Task: estimate the optB88-vdW result for BaCuSn3 (I4mm).
Answer: formation energy -0.43 eV per atom

Q: What does PBEsol give for TiAg3 (P6_3/mmc, hexagonal)?
A: The formation energy is 0.10 eV per atom.